Simulation summary

Compound & Case & Functional & Remark & Result \\
\hline
HfO$_{2}$(-111) (monoclinic, hydroxylated, terminal OH 2.3/nm², bridging OH 2.3/nm²) & HfCl4 adsorbed on a full inhibitor layer of (dimethylamino)trimethylsilane (bound by SiMe3(NMe2) + H* → SiC3H9* + C2H7N; 3.1 per nm²), less one molecule per cell,, 1.31 nm² cell & transition-state theory on r2SCAN+rVV10 & not checked against measurements; the reference layer relaxed to a lower form; with estimated vibrations & activation energy for molecular desorption from the Arrhenius equation at 250 °C 2.47 eV; log10 of the frequency factor for molecular desorption in s⁻¹ at 250 °C 19.0; log10 of the molecular desorption rate constant in s⁻¹ at 150 °C -10.4; log10 of the molecular desorption rate constant in s⁻¹ at 250 °C -4.8; log10 of the molecular desorption rate constant in s⁻¹ at 350 °C -1.0 \\
amorphous SiO2 with 4.1 OH per nm² & HfCl4 adsorbed on a full inhibitor layer of (dimethylamino)dimethyl(octyl)silane (bound by SiMe2(nOct)(NMe2) + H* → SiC10H23* + C2H7N; 2.8 per nm²), 1.45 nm² cell & transition-state theory on r2SCAN+rVV10 & not checked against measurements; one patch of a glass that a learned potential made; the slab has a lower form; with estimated vibrations & activation energy for molecular desorption from the Arrhenius equation at 250 °C 0.54 eV; log10 of the frequency factor for molecular desorption in s⁻¹ at 250 °C 16.5; log10 of the molecular desorption rate constant in s⁻¹ at 150 °C 10.0; log10 of the molecular desorption rate constant in s⁻¹ at 250 °C 11.2; log10 of the molecular desorption rate constant in s⁻¹ at 350 °C 12.1 \\
bare W(110) slab & MoCl5 adsorbed on a full inhibitor layer of acetone (bound by acetone → C3H5O* + ½ H2; 4.7 per nm²), 1.48 nm² cell & transition-state theory on rev-vdW-DF2//r2SCAN+rVV10 & not checked against measurements; each molecule is taken to wait as the bound ion; the adsorbed precursor is ionized, so this holds only at about one per cell; with estimated vibrations & activation energy for molecular desorption from the Arrhenius equation at 400 °C 1.39 eV; log10 of the molecular desorption rate constant in s⁻¹ at 250 °C 3.4; log10 of the molecular desorption rate constant in s⁻¹ at 400 °C 6.5; log10 of the molecular desorption rate constant in s⁻¹ at 550 °C 8.3 \\
bare Ru(0001) & bis(cyclopentadienyl)dimethylhafnium adsorbed on a full inhibitor layer of acetylacetone (enol) (bound by Hacac → C5H7O2* + ½ H2; 2.5 per nm²), 1.57 nm² cell & transition-state theory on r2SCAN+rVV10 & not checked against measurements; with estimated vibrations & activation energy for molecular desorption from the Arrhenius equation at 250 °C 0.83 eV; log10 of the frequency factor for molecular desorption in s⁻¹ at 250 °C 17.8; log10 of the molecular desorption rate constant in s⁻¹ at 150 °C 7.9; log10 of the molecular desorption rate constant in s⁻¹ at 250 °C 9.8; log10 of the molecular desorption rate constant in s⁻¹ at 350 °C 11.1 \\
clean (100) surface of TiN & tricarbonyl(1,3-cyclohexadiene)ruthenium adsorbed on a full inhibitor layer of trimethoxy(propyl)silane (bound by Si(nPr)(OMe)3 → SiC5H13O2* + CH3O*; 1.7 per nm²), less one molecule per cell,, 1.78 nm² cell & transition-state theory on optB88-vdW//r2SCAN+rVV10 & not checked against measurements; with estimated vibrations & activation energy for molecular desorption from the Arrhenius equation at 250 °C 1.06 eV; log10 of the molecular desorption rate constant in s⁻¹ at 150 °C 7.2; log10 of the molecular desorption rate constant in s⁻¹ at 250 °C 9.6; log10 of the molecular desorption rate constant in s⁻¹ at 350 °C 11.2 \\